formula & space group & method & total magnetic moment per atom [μ_B/atom] \\
\hline
Ru3MoRb2As4 & C222 & r2SCAN & 0.17 \\
Be$_{15}$Ni$_{8}$W$_{6}$ & Fm$\bar{3}$m & r2SCAN & 0.00 \\
LaMo2Si2C & P4/mmm & r2SCAN & 0.00 \\
double perovskite ReMgSr$_{2}$O$_{6}$ & - & r2SCAN & 0.10 \\
Cs2CrTe2 & Ibam & r2SCAN & 0.80 \\
RhCoCl$_{6}$ & R3 & r²SCAN+U & 0.25 \\
NiFe$_{3}$Y$_{2}$Ge$_{2}$Si$_{2}$ & C2 & r2SCAN & 0.75 \\
Li$_{6}$GeO & R$\bar{3}$m & r2SCAN & 0.00 \\
Cs2MgHfTe4 & C222 & r²SCAN+rVV10 & 0.00 \\
KAgSe & P63/mmc & r2SCAN & 0.00 \\
VCr$_{2}$Se$_{3}$ & P6$_{3}$/mcm & r2SCAN & 0.00 \\
MnCoKF$_{7}$ & P$\bar{1}$ & r²SCAN+U & 0.00 \\